First-principles data

[DFT (r2SCAN)] CaMg5Ni2 (Immm): wavelength (dip in reflectance) = 660 nm, reflectance (dip in reflectance) = 62 %
[r2SCAN+rVV10] Na2CdTe2 (Ibam, #72): distance to the next valence band = 0.02 eV
[r2SCAN + spin-orbit coupling] RaZn(CO3)F2 (P63/m, #176): valence spin splitting = 0.00 meV, valence spin splitting coefficient α = 0.00 eV Å, conduction spin splitting = 0.00 meV, conduction spin splitting coefficient α = 0.00 eV Å
[r2SCAN+U] CrVO3 (P1, #1): distance to the next valence band of its spin = 0.08 eV
[r2SCAN+U+rVV10 shifted to the HSE06 gap] K3TiCl6 (P21/c, #14): refractive index at 589 nm (at 37° from c) = 1.72, refractive index at 589 nm (along b) = 1.72, refractive index at 589 nm (at 19° from a) = 1.75
[DFT (r2SCAN)] ordered SnAs0.2P0.8 (Immm, #71): elastic constant (C11) = 139 GPa, elastic constant (C12) = 35.3 GPa, elastic constant (C13) = 62.4 GPa, elastic constant (C22) = 172 GPa, elastic constant (C23) = 36.1 GPa, elastic constant (C33) = 137 GPa
[DFT (r2SCAN)] Y2PtSi (P21/m): unscreened plasma energy of free electrons = 2.31 eV, least unscreened plasma energy over polarisations = 1.11 eV, lowest plasmon = 14.14 eV, plasmonic quality −ε1/ε2 at 633 nm = 0.07, sunlight absorbed by an opaque piece = 47 %, daylight through a 10 nm film = 31 %
[DFT (r2SCAN)] La2Ni2Pd5In (P4/mbm, #127): resistivity times mean free path along worst axis = 46.9 ×10⁻¹⁶ Ω m²